| formula | method | remark | result |
|---|---|---|---|
| Mo diffusion along the Σ13 (31-40)[0001] symmetric tilt grain boundary in hcp Ru | RPBE | the same calculation in r2SCAN missed its lab check | activation energy for diffusion along [0001] (including any defect formation energy) 2.79 eV; activation energy for diffusion along [5-720] (including any defect formation energy) 2.88 eV; activation energy in the easiest direction minus the bulk value -2.10 eV; activation energy of the triple product sδD_gb minus that of bulk diffusion (easiest direction) -2.44 eV |
| Cl diffusion along the Σ13 (510)[001] symmetric tilt grain boundary in bcc Mo | DFT (r2SCAN) | this method missed its lab check | activation energy for diffusion along [001] (including any defect formation energy) 1.31 eV |
| Mn diffusion along the Σ11 (113)[1-10] symmetric tilt grain boundary in fcc Ir | DFT (r2SCAN) | this method missed its lab check | activation energy for diffusion along [1-10] (including any defect formation energy) 2.66 eV; activation energy for diffusion along [33-2] (including any defect formation energy) 3.74 eV; activation energy in the easiest direction minus the bulk value -1.61 eV; activation energy of the triple product sδD_gb minus that of bulk diffusion (easiest direction) -1.72 eV |
| Br diffusion in bulk fcc Rh | DFT-PBEsol | the same calculation in r2SCAN missed its lab check | Arrhenius activation energy for diffusion, including any point-defect formation term 3.32 eV |